{"formula": "rocksalt PbTe", "case": "(001) facet, 19.3 Å thick layer", "xc": "rev-vdW-DF2", "remark": "doubtful: it includes the strain energy of another functional's geometry", "surface energy σ [J m-2]": 0.32}
{"formula": "RuCuAl4", "sg": "P4/mmm, #123", "case": "(101) facet, 13.4 Å thick layer", "xc": "DFT-PBEsol", "surface energy σ [J m-2]": 1.35}
{"formula": "θ-TaN", "sg": "P-6m2", "case": "(11-20) surface, 10.2 Å film", "xc": "DFT (LDA)", "remark": "doubtful: it includes the strain energy of another functional's geometry", "surface energy σ [J m-2]": 3.64}
{"formula": "In2GaSb3", "sg": "Imm2, #44", "case": "(010) facet, 20.3 Å thick layer", "xc": "r2SCAN+rVV10", "remark": "doubtful: it includes the strain energy of another functional's geometry", "surface energy σ [J m-2]": 0.58}
{"formula": "Ni3Zn2Sn2", "sg": "C2/m, #12", "case": "(001) facet, 4.7 Å thick layer", "xc": "PET-OMat-S (machine-learned potential)", "surface energy σ [J m-2]": 0.93}
{"formula": "L12 AuCu3", "case": "(111) facet, 4.3 Å thick layer", "xc": "MS2", "remark": "doubtful: it includes the strain energy of another functional's geometry", "surface energy σ [J m-2]": 1.43}
{"formula": "Fe3Ni2", "sg": "C2/m, #12", "case": "(100) facet, 11.6 Å thick layer", "xc": "DFT-PBEsol", "remark": "doubtful: it includes the strain energy of another functional's geometry", "surface energy σ [J m-2]": 2.76}
{"formula": "Hf2ZrC3", "sg": "P-3m1", "case": "(10-10) surface, 8.6 Å film", "xc": "DFT-PBE", "surface energy σ [J m-2]": 3.87}
{"formula": "HgP4", "sg": "P21/c, #14", "case": "(010) facet, 15.6 Å thick layer", "xc": "DFT-PBEsol", "surface energy σ [J m-2]": 0.65}
{"formula": "Nb2AsP", "sg": "Imm2, #44", "case": "(100) facet, 10.2 Å thick layer", "xc": "DFT-r2SCAN", "remark": "doubtful: it includes the strain energy of another functional's geometry", "surface energy σ [J m-2]": 2.50}
{"formula": "CsCl-type LiAg", "sg": "Pm-3m", "case": "(110) surface, 8.9 Å film", "xc": "PW91", "remark": "doubtful: it includes the strain energy of another functional's geometry", "surface energy σ [J m-2]": 0.65}
{"formula": "Mn", "sg": "Fm-3m", "case": "(111) surface, 14.0 Å film", "xc": "DFT-PBE", "remark": "doubtful: it includes the strain energy of another functional's geometry", "surface energy σ [J m-2]": 2.46}
{"formula": "Pd2Si", "sg": "P-62m", "case": "(10-10) surface, 5.6 Å film", "xc": "revPBE", "remark": "doubtful: it includes the strain energy of another functional's geometry", "surface energy σ [J m-2]": 1.38}
{"formula": "Pb2SeTe", "sg": "R-3m, #166", "case": "(11-20) facet, 8.8 Å thick layer", "xc": "DFT (LDA)", "surface energy σ [J m-2]": 0.42}
{"formula": "WIrO4", "sg": "P21/c, #14", "case": "(001) facet, 10.4 Å thick layer", "xc": "DFT (LDA)", "remark": "doubtful: it includes the strain energy of another functional's geometry", "surface energy σ [J m-2]": 1.39}
{"formula": "InPb", "sg": "R-3m", "case": "(11-20) surface, 14.0 Å film", "xc": "RPBE", "remark": "doubtful: it includes the strain energy of another functional's geometry", "surface energy σ [J m-2]": 0.30}